GGA-PBE gives the (11-20) facet of BiIn2 (No. 194) (film 10.8 angstroms in thickness) an E_vac − EF of 3.97 eV.
PBE+U predicts that ordered K0.5Rb1.5NiO2 (No. 38) has a theoretical VBM–CBM gap of 2.78 eV.
rVV10 predicts that a neutral H_i center in 2H graphite (C) (36-atom supercell) (remark: doubtful: the moment doesn't fit the electron count, so bands are partly filled on this k-mesh) has a total spin moment ms of the cell of 0.782 μB and a maximum local spin moment of 0.061 μB.
GGA-PBE gives the (110) facet of ordered Na0.5Li0.5Cl (No. 123) (film 5.4 angstroms in thickness) (remark: doubtful: it includes the strain energy of another functional's geometry) a γ_surf of 0.09 J/m2.
LDA predicts that Cu2InO4Sc (No. 12) has an electron band mass of 0.51 mₑ.
LDA predicts that the (110) facet of B2 MnV (film 11.9 angstroms in thickness) (remark: doubtful) has a γ_surf of 3.61 J/m2.
r²SCAN predicts that a Ge_As center in As2O8Sr3 (No. 166) (on 1 of 4 sublattice sites) has a total spin moment ms of the cell of 1 μB and a maximum local spin moment of 0.218 μB.
HSE06 predicts that the (110) facet of rock-salt BaTe (No. 225) (film 4.9 angstroms in thickness) has a theoretical VBM–CBM gap of 3.11 eV.
GGA-PBEsol predicts that the (100) surface of SnSiO4 (I-4) (7.9 Å film) has a γ_surf of 0.39 J/m2.
GGA-PBEsol gives Ni3PtSi4 (No. 6) an average nearest-neighbor distance around Pt (CN = 10) of 2.565 angstrom.
GGA-PBEsol predicts that CCr3N3Ta (No. 156) has a unit cell dimension a of 2.761 angstrom, a c-axis length of 10.56 angstrom, a mass per unit volume of 9.311 g/cm^3, a mean nearest-neighbour distance of 2.038 angstrom and a smallest interatomic separation of 2.012 angstrom.
optB88-vdW predicts that ordered Mg0.5Cd0.5In1.5Al0.5O4 (No. 160) (remark: doubtful: it includes the strain energy of another functional's geometry) has a ΔE_mix vs. R-3m Mg2In3AlO8 and R-3m Cd2In3AlO8 of 8.242 meV atom⁻¹.
HSE06@PBE predicts that a neutral Se_S center in ordered Cd0.75Zn0.25S0.75Se0.25 (No. 160) (32-atom supercell) has a theoretical widest gap in the density of states around EF of 2.007 eV and a theoretical energy gap between occupied and unoccupied states of 2.007 eV.
rSCAN predicts that a free-standing 2D crystal of BP (No. 194) (3L) has a valence band maximum below the vacuum level of 5.39 eV.
GGA-PBEsol gives BrCl5Cs2Te (No. 107) a mean high-frequency relative permittivity of 3.521, a directionally averaged long-wavelength refractive index of 1.876 and an optical birefringence (extraordinary minus ordinary) of 0.047.
rev-vdW-DF2 predicts that BrOTi (No. 59) has a formation energy from the elements of -2.39 eV/atom.